Calculated properties

At the DFT-HSE06 level, the Al-Al pair (AlSi–AlSi) in zircon (ZrSiO4) (charge -1, spin 1/2, about Cs symmetry, nucleus: Zr with 8 O at 2.11 to 2.34 Å, 2.34 Å from the atom with the most spin) (remark: this charge is never the stable one) shows an e²qQ/h (⁹¹Zr) of -21.3 MHz, an asymmetry parameter η of 0.04, a Voronoi spin population of the atom of -0.011 electrons, a site-projected net spin of s character (PAW sphere) of -0.001 electrons, a spin-up minus spin-down p occupation in the atom's PAW sphere of -0.001 electrons and a d-orbital spin population in the atom's PAW sphere of -0.007 electrons.